Calculated properties

Compound; Case; Functional; Remark; Result
the gas-phase ligand exchange Al(C2H5)(CH3)2 + Zn(C2H5)2 → Al(C2H5)2(CH3) + Zn(C2H5)(CH3); -; ωB97M-V on a saddle from the learned potential OrbMol-v2; "not checked against measurements; DFT didn't confirm this saddle"; singlet TS electronic energy with respect to the isolated reactants -58.6 kJ mol⁻¹
gas-phase oxidative addition NbHCp2 + H2 → NbH3Cp2; -; r²SCAN-D4 on a saddle from the learned potential OrbMol-v2; "not checked against measurements; DFT didn't confirm this saddle"; E(TS) − E(separated reactants), triplet path 245.0 kJ mol⁻¹
gas-phase reaction Ru(C2H5)Cp(CO)2 + SiF(OH)(OSiH3)2 → Ru(OSiF(OSiH3)2)Cp(CO)2 + C2H6; "second reactant: a molecular model of a silanol beside a fluoride; surface modeled: silica"; r²SCAN-D4 on a saddle from the learned potential OrbMol-v2; "not checked against measurements; DFT didn't confirm this saddle"; saddle-point electronic energy relative to the reactant asymptote on the singlet PES (step 2 of 2) 113.8 kJ mol⁻¹
oxidative addition Ir(CH2CHCH2)(CO)3(g) + SiH2Cl2(g) → IrH(CH2CHCH2)(SiHCl2)(CO)3(g); -; PW6B95-D3(BJ) on a saddle from the learned potential OrbMol-v2; "not checked against measurements; DFT didn't confirm this saddle"; singlet TS electronic energy with respect to the isolated reactants 31.1 kJ mol⁻¹
gas-phase oxidative addition MoCp2 + N2H4 → Mo(NH2)2Cp2; -; ωB97M-V on a saddle from the learned potential OrbMol-v2; "not checked against measurements; DFT didn't confirm this saddle"; "singlet TS electronic energy with respect to the isolated reactants 176.5 kJ mol⁻¹; E(TS) − E(separated reactants), triplet path 202.1 kJ mol⁻¹"
gas-phase reaction between VCl4 and SiCl2 yielding the insertion product V(SiCl3)Cl3; -; ωB97M-V on a saddle from the learned potential OrbMol-v2; "not checked against measurements; DFT didn't confirm this saddle"; ΔEel(TS) vs. isolated reactants for the S = 1/2 path -9.4 kJ mol⁻¹
oxidative addition MoCl4(g) + Cl2(g) → MoCl6(g); -; PBE0-D3(BJ) on a saddle from the learned potential OrbMol-v2; "not checked against measurements; DFT didn't confirm this saddle"; singlet TS electronic energy with respect to the isolated reactants 53.8 kJ mol⁻¹
the gas-phase abstraction Rh(MeCp)(chd) + OH → Rh(cyclo[C(CH2)CHCHCHCH])(chd) + H2O; chd: 1,3-cyclohexadiene; PW6B95-D3(BJ) on a saddle from the learned potential OrbMol-v2; "not checked against measurements; DFT didn't confirm this saddle"; ΔEel(TS) vs. isolated reactants for the S = 1/2 path -10.4 kJ mol⁻¹
gas-phase protolysis NbH3Cp2 + HI → NbH3CpI + CpH; -; PBE0-D3(BJ) on a saddle from the learned potential OrbMol-v2; "not checked against measurements; DFT didn't confirm this saddle"; saddle-point electronic energy relative to the reactant asymptote on the singlet PES (step 1 of 2) 86.8 kJ mol⁻¹
the gas-phase reaction HfCpCl3 + Si(OH)3(Si(OH)3) → Hf(Si(OH)3)Cl3 + Si(OH)3(cyclo[CHCHCHCHCH]); "second reactant: a molecular model of an oxygen vacancy, which is an Si-Si bond; surface modeled: silica"; PW6B95-D3(BJ) on a saddle from the learned potential OrbMol-v2; "not checked against measurements; DFT didn't confirm this saddle"; "saddle-point electronic energy relative to the reactant asymptote on the singlet PES (step 1 of 2) 145.5 kJ mol⁻¹; saddle-point electronic energy relative to the reactant asymptote on the singlet PES (step 2 of 2) 140.7 kJ mol⁻¹"
gas-phase silylation NbH3Cp2 + SiH4 → NbH3(SiH3)Cp + CpH; -; r²SCAN-D4 on a saddle from the learned potential OrbMol-v2; "not checked against measurements; DFT didn't confirm this saddle"; singlet TS electronic energy with respect to the isolated reactants 215.9 kJ mol⁻¹